amorphous InGaZnO4 (cooled at 270 K/ps), O atom (bonded to 2 In, 1 Ga and 1 Zn; 3.76 Å from the defect) at an O vacancy with one H 2.1 Å away (charge -1; as H on metal; the missing O was bonded to 1 Ga and 3 Zn; the metals nearest to the vacant site are Ga at 1.7 Å, Zn at 1.8 Å, Zn at 2.0 Å, Zn at 2.6 Å and Zn at 2.7 Å)
functional: r2SCAN meta-GGA
remark: not checked against measurements; a learned potential made the glass; it may ionize in a larger cell; metals trap two of the electrons, and in HSE06 such forms are almost never as stable as charge +1; includes a lasting rearrangement of the glass; without the cell's charged background, about 0.2 eV higher per unit of positive charge; with the core hole its sign may differ
ΔEB(O 1s, initial state) with respect to the pristine-film O average: -0.28 eV
O 1s binding energy shift in the initial-state approximation, relative to the same atom without the defect: -0.11 eV

amorphous GaZnO_x (Ga/Zn = 1/1), O atom (bonded to 1 Ga and 2 Zn; 3.61 Å from the defect) at an O vacancy (charge +2; the missing O was bonded to 1 Ga and 3 Zn; nearest metals Ga at 2.2 Å, Zn at 2.7 Å, Zn at 2.8 Å, Zn at 2.8 Å and Zn at 3.1 Å)
functional: r2SCAN meta-GGA
remark: not checked against measurements; a learned potential made the glass; includes a lasting rearrangement of the glass; without the cell's charged background, about 0.2 eV higher per unit of positive charge; with the core hole its sign may differ
ΔEB(O 1s, initial state) with respect to the pristine-film O average: -0.49 eV
O 1s binding energy shift in the initial-state approximation, relative to the same atom without the defect: -0.41 eV

amorphous mixed oxide of indium, gallium and zinc in the atomic proportions 5:1:6, O atom (bonded to 2 In and 2 Zn; 3.21 Å from the defect) at interstitial H (charge -1; as H on metal; nearest metals Zn at 1.7 Å, Zn at 1.9 Å, In at 2.3 Å, Zn at 2.5 Å and Zn at 3.1 Å)
functional: r2SCAN meta-GGA
remark: not checked against measurements; a learned potential made the glass; usually not the lowest form at this charge; includes a lasting rearrangement of the glass; without the cell's charged background, about 0.2 eV higher per unit of positive charge; with the core hole its sign may differ
ΔEB(O 1s, initial state) with respect to the pristine-film O average: 0.10 eV
O 1s binding energy shift in the initial-state approximation, relative to the same atom without the defect: 0.07 eV

amorphous InGaO_x (In/Ga = 1/2), O atom (bonded to 2 In and 1 Ga; 3.76 Å from the defect) at interstitial H (charge +1; as a hydroxyl; nearest metals Ga at 2.4 Å, In at 2.8 Å, Ga at 2.8 Å, In at 3.0 Å and Ga at 3.1 Å)
functional: r2SCAN meta-GGA
remark: not checked against measurements; a learned potential made the glass; without the cell's charged background, about 0.2 eV higher per unit of positive charge; with the core hole its sign may differ
ΔEB(O 1s, initial state) with respect to the pristine-film O average: 0.18 eV
O 1s binding energy shift in the initial-state approximation, relative to the same atom without the defect: 0.22 eV

amorphous mixed oxide of indium, gallium and zinc in the atomic proportions 3:2:1, O atom (bonded to 1 In and 2 Ga; 2.59 Å from the defect) at an O vacancy holding one H (charge -1; as H on metal; the missing O was bonded to 1 In, 1 Ga and 1 Zn; nearest metals Zn at 1.9 Å, Ga at 1.9 Å, In at 2.2 Å, Ga at 3.2 Å and In at 3.7 Å)
functional: r2SCAN meta-GGA
remark: not checked against measurements; a learned potential made the glass; metals trap two of the electrons, and in HSE06 such forms are almost never as stable as charge +1; without the cell's charged background, about 0.2 eV higher per unit of positive charge; with the core hole its sign may differ
ΔEB(O 1s, initial state) with respect to the pristine-film O average: 0.59 eV
O 1s binding energy shift in the initial-state approximation, relative to the same atom without the defect: 0.39 eV

amorphous In-Zn oxide (In:Zn = 1:5), O atom (bonded to 4 Zn; 3.26 Å from the defect) at an O vacancy holding one H (charge +1; as H on metal; the missing O was bonded to 4 Zn; nearest metals Zn at 1.9 Å, Zn at 2.0 Å, Zn at 2.1 Å, Zn at 3.1 Å and Zn at 3.1 Å)
functional: r2SCAN meta-GGA
remark: not checked against measurements; a learned potential made the glass; without the cell's charged background, about 0.2 eV higher per unit of positive charge; with the core hole its sign may differ
ΔEB(O 1s, initial state) with respect to the pristine-film O average: 0.07 eV
O 1s binding energy shift in the initial-state approximation, relative to the same atom without the defect: -0.27 eV

amorphous mixed oxide of indium, gallium and zinc in the atomic proportions 5:1:3, O atom (bonded to 2 In, 1 Ga and 1 Zn; to 1 In, 1 Ga and 1 Zn without the defect; 2.19 Å from the defect) at an O vacancy (charge +2; the missing O was bonded to 2 In and 2 Zn; nearest metals In at 2.3 Å, In at 2.5 Å, Zn at 2.5 Å, Zn at 2.7 Å and Zn at 2.8 Å)
functional: r2SCAN meta-GGA
remark: not checked against measurements; a learned potential made the glass; includes a lasting rearrangement of the glass; without the cell's charged background, about 0.2 eV higher per unit of positive charge; with the core hole its sign may differ
ΔEB(O 1s, initial state) with respect to the pristine-film O average: 0.24 eV
O 1s binding energy shift in the initial-state approximation, relative to the same atom without the defect: 0.68 eV

amorphous Ga-Zn oxide (Ga:Zn = 5:1), O atom (bonded to 3 Ga; 2.45 Å from the defect) at an O vacancy holding one H (charge +1; as H on metal; the missing O was bonded to 3 Ga; nearest metals Ga at 1.6 Å, Ga at 2.0 Å, Ga at 3.0 Å, Ga at 3.1 Å and Zn at 3.3 Å)
functional: r2SCAN meta-GGA
remark: not checked against measurements; a learned potential made the glass; includes a lasting rearrangement of the glass; without the cell's charged background, about 0.2 eV higher per unit of positive charge; with the core hole its sign may differ
ΔEB(O 1s, initial state) with respect to the pristine-film O average: 0.42 eV
O 1s binding energy shift in the initial-state approximation, relative to the same atom without the defect: 0.07 eV

amorphous InZnO_x (In/Zn = 2/1), O atom (bonded to 3 In; 3.64 Å from the defect) at an O vacancy holding one H (charge +1; as H on metal; the missing O was bonded to 3 In; nearest metals In at 2.0 Å, In at 2.3 Å, In at 3.4 Å, In at 3.6 Å and In at 3.8 Å)
functional: r2SCAN meta-GGA
remark: not checked against measurements; a learned potential made the glass; without the cell's charged background, about 0.2 eV higher per unit of positive charge; with the core hole its sign may differ
ΔEB(O 1s, initial state) with respect to the pristine-film O average: -0.63 eV
O 1s binding energy shift in the initial-state approximation, relative to the same atom without the defect: -0.07 eV

amorphous In-Zn oxide (In:Zn = 1:2), O atom (bonded to 3 In and 1 Zn; 2.74 Å from the defect) at interstitial H (charge -1; as a hydroxyl; nearest metals Zn at 2.2 Å, Zn at 2.4 Å, Zn at 2.5 Å, In at 2.7 Å and In at 2.7 Å)
functional: r2SCAN meta-GGA
remark: not checked against measurements; a learned potential made the glass; metals trap two of the electrons, and in HSE06 such forms are almost never as stable as charge +1; includes a lasting rearrangement of the glass; without the cell's charged background, about 0.2 eV higher per unit of positive charge; with the core hole its sign may differ
ΔEB(O 1s, initial state) with respect to the pristine-film O average: 0.23 eV
O 1s binding energy shift in the initial-state approximation, relative to the same atom without the defect: 0.27 eV

amorphous InGaO_x (In/Ga = 2/1), O atom (bonded to 2 In and 1 Ga; 3.24 Å from the defect) at two interstitial H from a split H2 (charge 0; as one H on metal and a hydroxyl; the metals nearest to either H are In at 1.8 Å, Ga at 2.6 Å, In at 2.7 Å, In at 2.7 Å and In at 2.8 Å)
functional: r2SCAN meta-GGA
remark: not checked against measurements; a learned potential made the glass; with the core hole its sign may differ
ΔEB(O 1s, initial state) with respect to the pristine-film O average: 0.65 eV
O 1s binding energy shift in the initial-state approximation, relative to the same atom without the defect: 0.28 eV

amorphous mixed oxide of indium, gallium and zinc in the atomic proportions 1:1:2, O atom (neighbours Ga at 1.83 Å (which has 4 O), Ga at 1.85 Å (4 O), Zn at 2.14 Å (4 O); 3.19 Å from the defect) at an O vacancy (charge 0; the missing O was bonded to 1 In and 2 Zn; nearest metals Zn at 1.9 Å, Zn at 2.0 Å, Ga at 2.7 Å, In at 2.7 Å and Zn at 3.5 Å)
functional: r2SCAN meta-GGA
remark: not checked against measurements; a learned potential made the glass; with the core hole its sign may differ
ΔEB(O 1s, initial state) with respect to the pristine-film O average: 0.20 eV
O 1s binding energy shift in the initial-state approximation, relative to the same atom without the defect: 0.64 eV